First-principles data

When Pt2NiCo3 (C2/m) is calculated with r²SCAN, the electronic density of states near the Fermi level (within about 0.2 eV) is 0.848 states/eV per atom, the spin polarization around the Fermi energy is -65.96 %, the modulus of rigidity (Hill average) is 82.51 GPa, the Young's modulus E in the Hill approximation is 218.9 GPa, the maximum site-projected spin moment is 2.092 Bohr magnetons and the VRH Poisson's ratio is 0.327.
When V4Mo3Mn (P4/mmm) is calculated with LDA, the electronic density of states near the Fermi level (within about 0.2 eV) is 0.604 states/eV per atom.
We ran HSE on Hf4IrNi3 (R-3m) (on the lattice of Ti4IrNi3) and found that its electronic density of states near the Fermi level (within about 0.2 eV) is 0.695 states/eV per atom.
We ran HSE12 on Ta3W3Ti2 (Immm) (at 16 GPa) and found that its electronic density of states near the Fermi level (within about 0.2 eV) is 0.570 states/eV per atom.
When CaYSe2 (R-3m) is calculated with HSE, the electronic density of states near the Fermi level (within about 0.2 eV) is 0.309 states/eV per atom and the Fermi-surface average of vF is 7.191 10⁵ m/s.
When Mg6Ni2Ag (P-3m1) is calculated with LDA, the electronic density of states near the Fermi level (within about 0.2 eV) is 0.456 states/eV per atom.
We ran AM05 on SrAu3Ni2 (P6/mmm) and found that its electronic density of states near the Fermi level (within about 0.2 eV) is 0.618 states/eV per atom, its spin polarization around the Fermi energy is -11.71 % and its maximum site-projected spin moment is 0.090 Bohr magnetons.
We ran MS1 on MnAu2Sn (Fm-3m) (-0.75% [111] uniaxial strain) and found that its electronic density of states near the Fermi level (within about 0.2 eV) is 0.252 states/eV per atom, its Fermi-surface average of vF is 9.466 10⁵ m/s, its spin polarization around the Fermi energy is -33.90 % and its maximum site-projected spin moment is 4.160 Bohr magnetons.
When MoTiSe4 (Cmmm) is calculated with r²SCAN, the electronic density of states near the Fermi level (within about 0.2 eV) is 0.758 states/eV per atom.
We ran r²SCAN on alpha-Ta2C (+1.12% shear, axes [1-100] and [0001]) (remark: doubtful: the k-mesh, or the interpolation on it, may be too coarse) and found that its electronic density of states near the Fermi level (within about 0.2 eV) is 0.232 states/eV per atom.
When Nb3W3Ga2 (R32) (+1.5% equibiaxial strain in (11-20)) is calculated with GGA-PBEsol, the electronic density of states near the Fermi level (within about 0.2 eV) is 1.017 states/eV per atom, the strain energy is 6.742 meV per atom and the ⟨σ∥⟩ (tension positive) is 4.504 GPa.
We ran HSE on MoIr3 (P63/mmc) (-1.5% [1-100] uniaxial strain) and found that its electronic density of states near the Fermi level (within about 0.2 eV) is 0.466 states/eV per atom, its strain energy is 6.260 meV per atom and its σ (uniaxial, tension positive) is -9.428 GPa.
We ran LDA on NiRhPdGa (F-43m) and found that its electronic density of states near the Fermi level (within about 0.2 eV) is 1.198 states/eV per atom, its Fermi-surface average of vF is 1.658 10⁵ m/s, its spin polarization around the Fermi energy is -47.54 % and its maximum site-projected spin moment is 0.444 Bohr magnetons.
When Ga4S2Se3Te (Pm) is calculated with mTASK, the electronic density of states near the Fermi level (within about 0.2 eV) is 0.098 states/eV per atom.
We ran LDA on Ti6O (P-31m) and found that its electronic density of states near the Fermi level (within about 0.2 eV) is 0.780 states/eV per atom.
We ran GGA-PBEsol on CaCu5-type YCo5 and found that its electronic density of states near the Fermi level (within about 0.2 eV) is 1.575 states/eV per atom, its spin polarization around the Fermi energy is -76.49 % and its maximum site-projected spin moment is 1.458 Bohr magnetons. As measured, it has an ordered moment of 1.72 μB (CaCu5 type, for Co, 3g site, neutron diffraction).